formula	symmetry	system	method	result	experiment
Sc3Ni8Ag	R3m	-	r²SCAN	ΔE_f -0.40 eV atom⁻¹	-
GaTh5Se4	I4/m	-	r²SCAN	ΔE_f -1.52 eV atom⁻¹	-
MgHgTe2	Pmn2_1	-	r2SCAN+rVV10	net magnetization 0.00 μB per atom	-
Zr4AuIn3	P4/mmm	-	r²SCAN	net magnetization 0.00 μB per atom	-
Cu2CdGeTeS3	Cm	-	r²SCAN	B_0 69 GPa	-
BaBi2Mo4O16	C2/c	-	r2SCAN+rVV10	B_0 54 GPa	-
NiPtF6	R-3	couplings: orders, transition: Curie, tesla: 5	r2SCAN+U fit to orders, Monte Carlo	T_C (energy-mapping method) 11 K	Curie temperature 8 K
(100)-oriented Hg2ZnS3 surface	Cmc2_1	-	r²SCAN	ionization potential 5.96 eV	-